DFT results

rev-vdW-DF2 predicts that a 2-atom Co cluster adsorbed on H-passivated Si(100)-2×1, one H bonded to every dimer atom (lowest-energy structure found, surface reactions included) (remark: the same calculation in r2SCAN+rVV10 missed its lab check; an atom lies within the surface; it reacts with the surface, and a lower structure may well be missing) has a binding energy per atom against isolated adatoms (positive if bound) of -0.02 eV, an energy per atom relative to the bulk metal of 1.28 eV and a binding energy per atom against free atoms (positive if bound) of 3.89 eV. rev-vdW-DF2 gives Ag_6 cluster supported on a MoS2 monolayer (most favorable adsorption geometry found, cluster unreacted with the surface) (remark: the same calculation in r2SCAN+rVV10 missed its lab check) a binding energy per atom against isolated adatoms (positive if bound) of 1.04 eV, an energy to detach one atom as an isolated adatom of 1.79 eV, an energy per atom relative to the bulk metal of 1.02 eV, a binding energy per atom against free atoms (positive if bound) of 1.75 eV, an energy to split into adsorbed clusters of 4 and 2 atoms of 1.92 eV and an energy to split into adsorbed clusters of 3 and 3 atoms of 2.11 eV. GGA-PBEsol gives a 6-atom Ir cluster on α-cristobalite SiO2(101) with 4.9 Cl per nm² (lowest form found, unreacted with the surface) (remark: the same calculation in r2SCAN+rVV10 missed its lab check; rests on an intact structure that is metastable against reacting with the surface; the program warned about an electronic state) a binding energy per atom against isolated adatoms (positive if bound) of 2.64 eV, an energy per atom relative to the bulk metal of 3.43 eV and a binding energy per atom against free atoms (positive if bound) of 4.95 eV. RPBE predicts that Mo_3/TiN(111)-Ti (clean surface, Ti-terminated) (most favorable adsorption geometry found, cluster unreacted with the surface) (remark: the same calculation in r2SCAN+rVV10 missed its lab check; the program warned about an electronic state; the slab's magnetism may be an artefact) has a binding energy per atom against isolated adatoms (positive if bound) of 0.76 eV and an energy to detach one atom as an isolated adatom of 0.81 eV. r2SCAN+rVV10 gives an adsorbed antimony cluster of 4 atoms on clean distorted cubic TaN(100) (most favorable adsorption geometry found, cluster unreacted with the surface) (remark: this method missed its lab check; the slab's magnetism may be an artefact; a soft, vacancy-free slab, unlike the real crystal) a binding energy per atom against isolated adatoms (positive if bound) of 0.50 eV, an energy to detach one atom as an isolated adatom of 0.71 eV, a binding energy per atom against free atoms (positive if bound) of 3.45 eV and an energy to split into adsorbed clusters of 2 and 2 atoms of 0.29 eV. GGA-PBEsol predicts that a 6-atom In cluster on Ru(0001) (lowest form found, unreacted with the surface) (remark: the same calculation in r2SCAN+rVV10 missed its lab check; a larger cell may hold a lower, longer shape) has a binding energy per atom against isolated adatoms (positive if bound) of 0.17 eV, an energy to detach one atom as an isolated adatom of 0.41 eV, a binding energy per atom against free atoms (positive if bound) of 3.69 eV, an energy to split into adsorbed clusters of 4 and 2 atoms of 0.54 eV and an energy to split into adsorbed clusters of 3 and 3 atoms of 0.36 eV. rev-vdW-DF2 predicts that Ag_6/m-HfO2(-111) (clean surface) (most favorable adsorption geometry found, cluster unreacted with the surface) (remark: the same calculation in r2SCAN+rVV10 missed its lab check) has a binding energy per atom against isolated adatoms (positive if bound) of 1.13 eV, an energy to detach one atom as an isolated adatom of 1.75 eV, an energy per atom relative to the bulk metal of 0.95 eV, a binding energy per atom against free atoms (positive if bound) of 1.82 eV, an energy to split into adsorbed clusters of 4 and 2 atoms of 0.91 eV and an energy to split into adsorbed clusters of 3 and 3 atoms of 1.85 eV. HSE06+D3(BJ)//r2SCAN+rVV10 gives Ag_6 cluster on the clean α-Al2O3(0001) surface (most favorable adsorption geometry found, cluster unreacted with the surface) (remark: the same calculation in r2SCAN+rVV10 missed its lab check; the flat form isn't level) a binding energy per atom against isolated adatoms (positive if bound) of 1.33 eV, a binding energy per atom against free atoms (positive if bound) of 2.08 eV and an energy to split into adsorbed clusters of 4 and 2 atoms of 1.24 eV.